With DFT-PBE, we obtain for neutral S on the Sn site in rhombohedral PbSnSSe [R3m] (relative to the pure elements, supercell of 28 atoms) (remark: doubtful: it includes the strain energy of another functional's geometry) an E_f of 2.05 eV. With MACE-MPA-0 (machine-learned potential), we obtain for a neutral P vacancy (site 2 of 2) in In2PAs [R3m] (32-atom cell, from the pure elements) an E_f of 1.85 eV. Calculations on a neutral S-site vacancy in orthorhombic bismuth oxysulphide (Bi₂O₂S) [Fmmm] (relative to the pure elements, supercell of 25 atoms) with SevenNet-0+D3(BJ) (machine-learned potential) yield an E_f of 1.94 eV. With PW91, we obtain for a neutral Zr vacancy in ZrWAlC [P-6m2] (32-atom cell, from the pure elements) (remark: doubtful: it includes the strain energy of another functional's geometry) an E_f of 3.60 eV. Calculations on a neutral O interstitial in Se [P3121] (27-atom cell, from the pure elements) with DFT-PBE (remark: doubtful: it includes the strain energy of another functional's geometry) yield an E_f of 0.34 eV. With DFT-PBE, we obtain for a neutral Cd-site vacancy in trigonal CaCdSn [P31m] (relative to the pure elements, supercell of 27 atoms) (remark: doubtful: it includes the strain energy of another functional's geometry) an E_f of 0.41 eV. With DFT-PBE, we obtain for a neutral Ag-site vacancy in hexagonal LaAgO₂ [P6₃/mmc] (relative to the pure elements, supercell of 32 atoms) an E_f of 1.74 eV. Calculations on a neutral B interstitial defect in rhombohedral ScTaC₂ [R-3m] (relative to the pure elements, supercell of 28 atoms) with PW91 (remark: doubtful: it includes the strain energy of another functional's geometry) yield an E_f of 2.21 eV. Calculations on a neutral Sn vacancy in BaSn3 [P63/mmc] (24-atom cell, Sn-rich) with DFT-PBEsol yield an E_f of 0.58 eV. With PET-OMat-S (machine-learned potential), we obtain for a neutral Ga-site vacancy (next to 1 Ga and 3 S) in hexagonal ordered GaSe₀.₅S₀.₅ [P-6m2] (relative to the pure elements, supercell of 32 atoms) (remark: doubtful: it includes the strain energy of another functional's geometry) an E_f of 2.80 eV. With DFT (LDA), we obtain for a neutral S-on-Sb antisite (site 2 of 2) in a sheet of GeSb2S4 (28-atom cell, from the pure elements) (remark: doubtful: it includes the strain energy of another functional's geometry) an E_f of 0.82 eV. Calculations on a neutral S-site vacancy in trigonal Hf₂SSeTe₂ [P3m1] (relative to the pure elements, supercell of 24 atoms) with DFT (LDA) (remark: doubtful: it includes the strain energy of another functional's geometry) yield an E_f of 4.82 eV. Calculations on a neutral Si vacancy in HfPtSi [F-43m] (24-atom cell, from the pure elements) with optB88-vdW yield an E_f of 3.26 eV. Calculations on a neutral Nb-site vacancy in orthorhombic Zr₂NbMoN₄ [Pmm2] (relative to the pure elements, supercell of 32 atoms) with DFT (LDA) yield an E_f of 1.38 eV. With r2SCAN+D4, we obtain for a neutral K-site vacancy in rhombohedral KO₃Br [R3m] (relative to the pure elements, supercell of 45 atoms) (remark: doubtful: it includes the strain energy of another functional's geometry) an E_f of 5.81 eV. Calculations on a neutral H interstitial defect in trigonal MoVS₂Se₂ [P3m1] (relative to the pure elements, supercell of 24 atoms) with SevenNet-0 (machine-learned potential) (remark: doubtful: it includes the strain energy of another functional's geometry) yield an E_f of 1.20 eV. Calculations on neutral Ge on the Si site (site 3 of 3) in trigonal Ge₄Si₃C [P3m1] (relative to the pure elements, supercell of 32 atoms) with optB86b-vdW (remark: doubtful: it includes the strain energy of another functional's geometry) yield an E_f of 0.04 eV. Calculations on a neutral Cd-site vacancy (site 3 of 8) in triclinic ordered CdSe₀.₈₇₅Te₀.₁₂₅ [P1] (relative to the pure elements, supercell of 32 atoms) with PET-OMat-S (machine-learned potential) yield an E_f of 2.77 eV. Calculations on a neutral monovacancy in fcc lanthanum metal (relative to the pure elements, supercell of 36 atoms) with DFT (LDA) (remark: doubtful: it includes the strain energy of another functional's geometry) yield an E_f of 1.69 eV. Calculations on a neutral O interstitial in ScIn2Al3N6 [P3m1] (36-atom cell, from the pure elements) with DFT-PBEsol yield an E_f of -1.11 eV. With DFT (LDA), we obtain for a neutral Ga-on-Al antisite in Ga3AlO6 [R3] (40-atom cell, from the pure elements) (remark: doubtful: it includes the strain energy of another functional's geometry) an E_f of 2.98 eV. With MACE-MPA-0 (machine-learned potential), we obtain for a neutral Y-site vacancy (site 1 of 2) in monoclinic Y₂TaNbO₈ [C2] (relative to the pure elements, supercell of 24 atoms) an E_f of 12.69 eV. Calculations on a neutral H interstitial defect in orthorhombic Ti₃WCN [Imm2] (relative to the pure elements, supercell of 30 atoms) with r2SCAN+SOC (remark: doubtful: it includes the strain energy of another functional's geometry) yield an E_f of -0.47 eV. Calculations on the neutral Ge self-interstitial in tetragonal ordered Sn₀.₀₆₂₅Ge₀.₀₆₂₅Si₀.₈₇₅ [P-42m] (relative to the pure elements, supercell of 32 atoms) with PET-OMat-S (machine-learned potential) yield an E_f of 3.29 eV. Calculations on a neutral Hf-site vacancy in rhombohedral BaHfAl₄ [R3m] (referenced to the elemental phases, 24 atoms per supercell, biaxial ε∥ = +1% in (111)) with DFT-PBE yield an E_f of -0.13 eV. With optB88-vdW, we obtain for a neutral Si-site vacancy in FeB-type hafnium monosilicide [Pnma] (32-atom simulation cell, Hf-rich chemical potentials) (remark: doubtful: it includes the strain energy of another functional's geometry) an E_f of 0.91 eV. With DFT-PBEsol, we obtain for a neutral H interstitial in W [Im-3m] (32-atom cell, from the pure elements) an E_f of 0.78 eV. With DFT-r2SCAN, we obtain for a neutral Fe-site vacancy in tetragonal iron hemiboride (Fe₂B) [I4/mcm] (24-atom simulation cell, Fe-rich chemical potentials) (remark: doubtful: it includes the strain energy of another functional's geometry) an E_f of 1.75 eV. Calculations on neutral Mg on the Hg site in tetragonal Mg₂HgSeTe₂ [I-4m2] (biaxially strained by +2.4% in the (001) plane (ordered-cell indices), supercell of 30 atoms, chemical potentials of the pure elements) with DFT-PBE (remark: doubtful: it includes the strain energy of another functional's geometry) yield an E_f of -1.44 eV. Calculations on a neutral Ge vacancy in GeSiO4 [Pmn21] (48-atom cell, from the pure elements) with MACE-MPA-0 (machine-learned potential) yield an E_f of 9.95 eV. With DFT-PBE, we obtain for a neutral Al vacancy (site 4 of 5) in BaSrAl7Ge [P4mm] (30-atom cell, from the pure elements) an E_f of 1.10 eV. With WC, we obtain for a neutral Zn vacancy (site 6 of 7) in ZnS [Cm] (42-atom cell, Zn-rich) (remark: doubtful: it includes the strain energy of another functional's geometry) an E_f of 4.06 eV.